Simulation summary

* ZrSiO4 in the amorphous state, reaction Zr-O + NH3 → Zr-NH2 + H-O of one molecule with one Zr-O bond, at one 1.99 Å bond picked as typical, with the attacked Zr bonded to 6 O, and the leaving O to 3 Zr at angles of 107° and 119° to the bond, at the transition state: r2SCAN+rVV10 (remark: a learned potential made the glass; other bonds change too; the attacked bond doesn't fully break) QTAIM charge of the attacked Zr center 2.63 e, net Bader charge on the departing O -1.34 e, Bader charge on the N atom of the molecule -1.45 e, QTAIM charge of the transferred H atom 0.58 e